Computed values

With r2SCAN+rVV10 with HSE06 band edges, we obtain for P63/mmc Sr(10-10) on P63/mmc SrIn2P2(0001) (remark: this method failed a lab check: a barrier's change between two metals on one substrate) an electron barrier of 0.741 eV and a hole barrier of 0.262 eV.

Calculations on the Ag(110)/SrGa₄O₇(110) interface with r2SCAN+rVV10 with HSE06 band edges (remark: this method failed a lab check: a barrier's change between two metals on one substrate) yield an electron barrier of 1.22 eV and a hole barrier of 3.16 eV.